Computed values

At the HSE06 level, Ba on C's site in 4H-SiC (P63mc) (on the 2b site with 4 Si neighbours at a mean 1.88 Å) shows a Ba–Si nearest-neighbour bond length for charge +2 of 2.74 angstrom, a distance of the Ba atom from the lattice site, charge +2 of 0.03 angstrom, a Ba–Si nearest-neighbour bond length for charge +1 of 2.75 angstrom, a distance of the Ba atom from the lattice site, charge +1 of 0.01 angstrom, a Ba–Si nearest-neighbour bond length for charge 0 of 2.76 angstrom and a distance of the Ba atom from the lattice site, charge 0 of 0.06 angstrom.